Simulation summary

| Formula | Space group | System | Method | Result | measured |
|---|---|---|---|---|---|
| rhombohedral strontium titanate (SrTiO3) | R-3 | - | r²SCAN | lattice constant a 5.378 Å; lattice constant c 15.84 Å; density 4.608 g/cm³; mean distance to the nearest neighbour 1.999 Å; shortest distance from Ti to its first shell of neighbours 1.893 Å; longest distance from Ti to its first shell of neighbours 2.088 Å | SrTiO3 (Pm-3m): density = 5.13 g/cm³ (specific gravity) |
| rhombohedral scandium indium aluminum nitride (ScInAl2N4) | R-3m | 5 GPa | r²SCAN | lattice constant a 3.036 Å; lattice constant c 29.87 Å; density 5.635 g/cm³; mean distance to the nearest neighbour 2.112 Å; shortest distance from Al to its first shell of neighbours 2.068 Å; longest distance from Al to its first shell of neighbours 2.078 Å | - |